DFT results

transition-state theory on r²SCAN+rVV10 (no better than guessing on published processes) run on a-WO3 vs. a-HfO2 substrate pair (the former modeling W native oxide with 4.1 OH/nm², the latter with 6.7 OH/nm²), initial uptake of MoO2Cl2 after the inhibitor acetylacetone (enol) (100 Pa; a full layer wherever it stays), p_precursor = 10 Pa (remark: this method missed its lab check on sticking probabilities; first steps on ideal surfaces, not a film's selectivity; one patch of a glass that a learned potential made; the limits are for a further step that takes 1 s or no time; this approach missed its lab check on selectivity; uptake on HfO2 is rough; uptake on oxidised W is rough) finished: lower limit of log10 of the uptake rate on oxidised W over that on HfO2 (250 °C) = 4.7, lower limit of log10 of the uptake rate on oxidised W over that on HfO2 (400 °C) = 3.7, upper limit of log10 of the uptake rate on oxidised W over that on HfO2 (250 °C) = 6.5, upper limit of log10 of the uptake rate on oxidised W over that on HfO2 (400 °C) = 5.2